HfInAgS3 [#63] by r²SCAN (remark: doubtful: it includes the strain energy of another functional's geometry) -> formation energy -1.1 eV per atom
AgCaSb [#62] by r²SCAN -> formation energy -0.8 eV per atom
MnP-type IrSi [#62] by r²SCAN+D3(BJ) (remark: doubtful: it includes the strain energy of another functional's geometry) -> formation energy -0.8 eV per atom [lab value: formation enthalpy = -134 kJ/mol (298 K)]
Ag2CaGeS4 [#23] by PBEsol+D3(BJ) (remark: doubtful: it includes the strain energy of another functional's geometry) -> formation energy -0.8 eV per atom
IrLi4O4 [#87] by MACE-MPA-0 (machine-learned potential) (remark: not the ground state; doubtful: it relaxed to a cell whose proportions differ from the given one's by over 8%) -> formation energy -1.6 eV per atom
La4AsPSe2 [C2] by optPBE-vdW (remark: doubtful: it includes the strain energy of another functional's geometry) -> formation energy -1.9 eV per atom
Cd6YLa [#123] by SevenNet-0 (machine-learned potential) -> formation energy -0.3 eV per atom
Al5Ir4Nb [#123] by HSE06 (remark: doubtful: it includes the strain energy of another functional's geometry) -> formation energy -1.0 eV per atom
SrIr2Si2 [P4/nmm] by BLYP (remark: doubtful: it includes the strain energy of another functional's geometry) -> formation energy -0.8 eV per atom
Au5Pt4 [#139] by GGA-PBEsol -> formation energy 0.0 eV per atom
Al4RhRu3 [#139] by HSE06 (remark: doubtful: it includes the strain energy of another functional's geometry) -> formation energy -1.0 eV per atom
Zn3MgSe2Te2 [#35] by PBEsol+D3 -> formation energy -0.5 eV per atom